At the DFT (r2SCAN) level, the 12 non-hydroxyl O atoms (those within 4 Å of the defect) at interstitial H (charge +1; as a hydroxyl; nearest metals Ga at 2.4 Å, In at 2.6 Å, Zn at 2.6 Å, Ga at 2.8 Å and In at 3.1 Å) in a-InGaZnO (In:Ga:Zn = 3:2:1) (remark: not checked against measurements; a learned potential made the glass; without the cell's charged background, about 0.2 eV higher per unit of positive charge) shows an average initial-state O 1s core-level binding energy shift relative to the same atoms in the defect-free structure of 0.13 eV.
According to DFT (r2SCAN), the 11 non-hydroxyl O atoms (those within 4 Å of the defect) at interstitial H (charge +1; as a hydroxyl; nearest metals In at 2.5 Å, Ga at 2.6 Å, Ga at 2.7 Å, Zn at 2.7 Å and In at 3.0 Å) in InGaZnO$_{4}$ in the amorphous state (remark: not checked against measurements; a learned potential made the glass; without the cell's charged background, about 0.2 eV higher per unit of positive charge) has an average initial-state O 1s core-level binding energy shift relative to the same atoms in the defect-free structure of 0.18 eV.
At the DFT (r2SCAN) level, the 13 non-hydroxyl O atoms (those within 4 Å of the defect) at interstitial H (charge +1; as a hydroxyl; nearest metals Ga at 2.3 Å, In at 2.4 Å, Ga at 2.5 Å, Ga at 2.8 Å and In at 3.0 Å) in a-InGaZnO (In:Ga:Zn = 2:1:1) (remark: not checked against measurements; a learned potential made the glass; without the cell's charged background, about 0.2 eV higher per unit of positive charge) shows an average initial-state O 1s core-level binding energy shift relative to the same atoms in the defect-free structure of 0.08 eV.
At the DFT (r2SCAN) level, the 13 O atoms (those within 4 Å of the defect) at interstitial H (charge -1; as H on metal; nearest metals Ga at 1.6 Å, Ga at 2.1 Å, Zn at 2.9 Å, Ga at 3.2 Å and Ga at 3.2 Å) in a-InGaZnO (In:Ga:Zn = 2:1:2) (remark: not checked against measurements; a learned potential made the glass; usually not the lowest form at this charge; without the cell's charged background, about 0.2 eV higher per unit of positive charge) shows an average initial-state O 1s core-level binding energy shift relative to the same atoms in the defect-free structure of -0.05 eV.
At the DFT (r2SCAN) level, the 13 O atoms (those within 4 Å of the defect) at interstitial H (charge -1; as H on metal; nearest metals Zn at 1.6 Å, Ga at 1.8 Å, Ga at 2.7 Å, Ga at 3.4 Å and Ga at 3.4 Å) in a-InGaZnO (In:Ga:Zn = 1:4:1) (remark: not checked against measurements; a learned potential made the glass; usually not the lowest form at this charge; without the cell's charged background, about 0.2 eV higher per unit of positive charge) shows an average initial-state O 1s core-level binding energy shift relative to the same atoms in the defect-free structure of -0.20 eV.
At the DFT (r2SCAN) level, the 12 O atoms (those within 4 Å of the defect) at an O vacancy holding one H (charge +1; as H on metal; the missing O was bonded to 1 Ga and 2 Zn; nearest metals Zn at 1.7 Å, Zn at 1.8 Å, Ga at 2.6 Å, Zn at 3.1 Å and Ga at 3.2 Å) in amorphous In-Ga-Zn oxide (In:Ga:Zn = 1:1:2) (remark: not checked against measurements; a learned potential made the glass; without the cell's charged background, about 0.2 eV higher per unit of positive charge) shows an average initial-state O 1s core-level binding energy shift relative to the same atoms in the defect-free structure of 0.07 eV.
According to DFT (r2SCAN), the 14 O atoms (those within 4 Å of the defect) at an O vacancy holding one H (charge -1; as H on metal; the missing O was bonded to 4 In; nearest metals In at 2.1 Å, In at 2.3 Å, In at 2.3 Å, In at 2.6 Å and Ga at 3.1 Å) in a-InGaO (In:Ga = 1:1) (remark: not checked against measurements; a learned potential made the glass; it may ionize in a larger cell; metals trap two of the electrons, and in HSE06 such forms are almost never as stable as charge +1; without the cell's charged background, about 0.2 eV higher per unit of positive charge) has an average initial-state O 1s core-level binding energy shift relative to the same atoms in the defect-free structure of 0.04 eV.
At the DFT (r2SCAN) level, the 12 O atoms (those within 4 Å of the defect) at an O vacancy (charge +2; the missing O was bonded to 2 In and 2 Zn; nearest metals In at 2.2 Å, Zn at 2.3 Å, Zn at 2.4 Å, In at 2.6 Å and Zn at 3.4 Å) in a-InZnO (In:Zn = 1:2) (remark: not checked against measurements; a learned potential made the glass; includes a lasting rearrangement of the glass; without the cell's charged background, about 0.2 eV higher per unit of positive charge) shows an average initial-state O 1s core-level binding energy shift relative to the same atoms in the defect-free structure of 0.41 eV.
According to DFT (r2SCAN), the 11 O atoms (those within 4 Å of the defect) at interstitial H (charge -1; as H on metal; nearest metals In at 1.8 Å, In at 2.5 Å, In at 2.9 Å, In at 3.2 Å and Zn at 3.3 Å) in a-InGaZnO (In:Ga:Zn = 2:1:3) (remark: not checked against measurements; a learned potential made the glass; usually not the lowest form at this charge; without the cell's charged background, about 0.2 eV higher per unit of positive charge) has an average initial-state O 1s core-level binding energy shift relative to the same atoms in the defect-free structure of -0.11 eV.
According to DFT (r2SCAN), the 10 non-hydroxyl O atoms (those within 4 Å of the defect) at interstitial H (charge -1; as a hydroxyl; nearest metals Zn at 2.3 Å, Zn at 2.5 Å, Zn at 2.6 Å, In at 2.7 Å and Zn at 3.0 Å) in a-InZnO (In:Zn = 1:3) (remark: not checked against measurements; a learned potential made the glass; it may ionize in a larger cell; metals trap two of the electrons, and in HSE06 such forms are almost never as stable as charge +1; without the cell's charged background, about 0.2 eV higher per unit of positive charge) has an average initial-state O 1s core-level binding energy shift relative to the same atoms in the defect-free structure of -0.12 eV.
According to DFT (r2SCAN), the 10 non-hydroxyl O atoms (those within 4 Å of the defect) at interstitial H (charge +1; as a hydroxyl; nearest metals Zn at 2.5 Å, In at 2.6 Å, In at 2.9 Å, In at 3.1 Å and Ga at 3.2 Å) in a-InGaZnO (In:Ga:Zn = 4:2:3) (remark: not checked against measurements; a learned potential made the glass; without the cell's charged background, about 0.2 eV higher per unit of positive charge) has an average initial-state O 1s core-level binding energy shift relative to the same atoms in the defect-free structure of 0.14 eV.
According to PBEsol on HSE06 geometries, the model's 68 O atoms bonded to two Si in the amorphous SiO2 in a stack of Si(001)–SiO$_{2}$ interface model 3 (remark: atoms' shifts narrowly missed their lab check; one small model of the interface) has a mean initial-state O 1s BE shift vs. the mean line inside the a-SiO$_{2}$ of 0.04 eV, a lowest initial-state O 1s BE shift with respect to the average line position inside the a-SiO$_{2}$ of -0.26 eV and a maximum initial-state O 1s core-level shift relative to the mean line inside the amorphous SiO$_{2}$ of 0.37 eV.
At the DFT (r2SCAN) level, the 18 O atoms (those within 4 Å of the defect) at an O vacancy holding two H (charge 0; as two H on metals; the missing O was bonded to 2 Ga and 2 Zn; nearest metals Zn at 1.8 Å, Ga at 2.0 Å, Ga at 2.1 Å, Zn at 2.3 Å and Ga at 3.3 Å) in a-GaZnO (Ga:Zn = 5:1) (remark: not checked against measurements; a learned potential made the glass) shows an average initial-state O 1s core-level binding energy shift relative to the same atoms in the defect-free structure of 0.00 eV.
At the DFT (r2SCAN) level, the 12 O atoms (those within 4 Å of the defect) at interstitial H (charge -1; as H on metal; nearest metals Zn at 1.6 Å, Zn at 1.7 Å, In at 3.0 Å, Zn at 3.3 Å and In at 3.4 Å) in a-InZnO (In:Zn = 2:1) (remark: not checked against measurements; a learned potential made the glass; usually not the lowest form at this charge; without the cell's charged background, about 0.2 eV higher per unit of positive charge) shows an average initial-state O 1s core-level binding energy shift relative to the same atoms in the defect-free structure of 0.01 eV.
At the DFT (r2SCAN) level, the 15 O atoms (those within 4 Å of the defect) at an O vacancy holding one H (charge +1; as H on metal; the missing O was bonded to 1 In and 2 Ga; nearest metals Ga at 2.1 Å, In at 2.3 Å, Ga at 2.7 Å, Ga at 3.3 Å and In at 3.5 Å) in a-InGaO (In:Ga = 3:1) (remark: not checked against measurements; a learned potential made the glass; without the cell's charged background, about 0.2 eV higher per unit of positive charge) shows an average initial-state O 1s core-level binding energy shift relative to the same atoms in the defect-free structure of 0.10 eV.
At the DFT (r2SCAN) level, the 11 O atoms (those within 4 Å of the defect) at interstitial H (charge -1; as H on metal; nearest metals Zn at 1.7 Å, In at 2.0 Å, Zn at 2.4 Å, Zn at 3.1 Å and Ga at 3.3 Å) in a-InGaZnO (In:Ga:Zn = 1:1:4) (remark: not checked against measurements; a learned potential made the glass; usually not the lowest form at this charge; without the cell's charged background, about 0.2 eV higher per unit of positive charge) shows an average initial-state O 1s core-level binding energy shift relative to the same atoms in the defect-free structure of 0.00 eV.